Simulation summary

Q: What does r2SCAN give for a freestanding sheet of tungsten disulfide (biaxial strain ε∥ = +0.8%)?
A: The lowest Γ-point phonon frequency excluding acoustic modes (imaginary reported as negative) is 292.4 cm-1.

Q: What does PBE give for ZrPbO2Se (P4/mmm)?
A: The lowest Γ-point phonon frequency excluding acoustic modes (imaginary reported as negative) is -136.2 cm-1.

Q: What does MACE-MPA-0 (machine-learned potential) give for a freestanding sheet of WTaS4 (in-plane uniaxial ε = +1.5%, ⊥ shortest lattice translation)?
A: The lowest Γ-point phonon frequency excluding acoustic modes (imaginary reported as negative) is 82.83 cm-1.

Task: estimate the GFN1-xTB (tight binding) result for TiO2 (Pnma) (+1.5% shear strain between [100] and [001]) (remark: doubtful: it relaxed to a cell whose proportions differ from the given one's by over 8%).
Answer: lowest Γ-point phonon frequency excluding acoustic modes (imaginary reported as negative) 16.71 cm-1

Task: estimate the PET-MAD-S 1.6 (machine-learned potential) result for Ru6MgAs2P2 (Amm2).
Answer: lowest Γ-point phonon frequency excluding acoustic modes (imaginary reported as negative) 95.67 cm-1

Q: What does PET-MAD-S 1.6 (machine-learned potential) give for Al3In3P2Sb4 (P3m1)?
A: The lowest Γ-point phonon frequency excluding acoustic modes (imaginary reported as negative) is 27.90 cm-1.

Task: estimate the PET-OMAD-S+D3(BJ) (machine-learned potential) result for SnSi4C5 (P3m1).
Answer: lowest Γ-point phonon frequency excluding acoustic modes (imaginary reported as negative) 99.04 cm-1

Task: estimate the PBE result for rock-salt titanium carbide (Fm-3m) (+2% uniaxial deformation along [001]).
Answer: lowest Γ-point phonon frequency excluding acoustic modes (imaginary reported as negative) 466.8 cm-1

Task: estimate the SevenNet-0 (machine-learned potential) result for InScN2 (P4/mmm) (in the ScGaN2 lattice).
Answer: lowest Γ-point phonon frequency excluding acoustic modes (imaginary reported as negative) 153.6 cm-1

Task: estimate the PET-OMAD-S (machine-learned potential) result for Ge2SSe (Pmm2).
Answer: lowest Γ-point phonon frequency excluding acoustic modes (imaginary reported as negative) -89.20 cm-1

Q: What does MACE-MPA-0 (machine-learned potential) give for TiSi2O6 (C222) (P = 6 GPa)?
A: The lowest Γ-point phonon frequency excluding acoustic modes (imaginary reported as negative) is -121.7 cm-1.

Q: What does PBEsol give for AlGaInP3 (Cm)?
A: The lowest Γ-point phonon frequency excluding acoustic modes (imaginary reported as negative) is 79.34 cm-1.

Task: estimate the r2SCAN result for B19 PdTi (+1.5% uniaxial deformation along [010]).
Answer: lowest Γ-point phonon frequency excluding acoustic modes (imaginary reported as negative) 77.72 cm-1

Task: estimate the PBEsol result for wurtzite gallium arsenide.
Answer: lowest Γ-point phonon frequency excluding acoustic modes (imaginary reported as negative) 53.69 cm-1

Task: estimate the PET-OMAD-S (machine-learned potential) result for NbTaP2 (P-6m2) (P = 4 GPa).
Answer: lowest Γ-point phonon frequency excluding acoustic modes (imaginary reported as negative) 180.2 cm-1

Task: estimate the PBEsol result for K2CuBiCl6 (Fm-3m).
Answer: lowest Γ-point phonon frequency excluding acoustic modes (imaginary reported as negative) -58.98 cm-1

Q: What does r2SCAN give for cubic lanthanum aluminate (Pm-3m) (+2% biaxial strain in (111), no Poisson relaxation)?
A: The lowest Γ-point phonon frequency excluding acoustic modes (imaginary reported as negative) is 117.6 cm-1.

Q: What does GFN1-xTB (tight binding) give for C2Ge5Si5 (P3m1)?
A: The lowest Γ-point phonon frequency excluding acoustic modes (imaginary reported as negative) is 34.19 cm-1.

Q: What does PBE give for Zn2CaP2 (P-3m1) (in the CaZn2As2 lattice)?
A: The lowest Γ-point phonon frequency excluding acoustic modes (imaginary reported as negative) is 88.65 cm-1.

Task: estimate the PBEsol result for zinc-blende iron mononitride (F-43m) (under biaxial strain of +2.4% in the (001) plane).
Answer: lowest Γ-point phonon frequency excluding acoustic modes (imaginary reported as negative) 642.6 cm-1

Q: What does PET-OMat-S (machine-learned potential) give for BaSn2S3 (Cmcm)?
A: The lowest Γ-point phonon frequency excluding acoustic modes (imaginary reported as negative) is -149.7 cm-1.

Q: What does PBEsol give for ScCdInO4 (R3m) (at 2.5 GPa)?
A: The lowest Γ-point phonon frequency excluding acoustic modes (imaginary reported as negative) is 54.00 cm-1, the ⟨ε∞⟩ is 4.950 and the zero-frequency electronic refractive index (directional average) is 2.225.

Task: estimate the PBE result for Ga2O3 (R-3c) (on the lattice of Sc2O3).
Answer: lowest Γ-point phonon frequency excluding acoustic modes (imaginary reported as negative) 74.73 cm-1

Task: estimate the EAM (force field) result for AuNi7 (Fm-3m).
Answer: lowest Γ-point phonon frequency excluding acoustic modes (imaginary reported as negative) 92.68 cm-1